Calculations on the (101) surface of CaLaCo4P4 (P4/mmm) (14.2 Å film) with DFT-PBEsol yield a work function φ of 4.57 eV.

Calculations on a (1 1 0) slab of SbSc₂Te (P4/mmm) (5.8 Å thick film) with r2SCAN+SOC (remark: doubtful) yield a work function φ of 3.76 eV.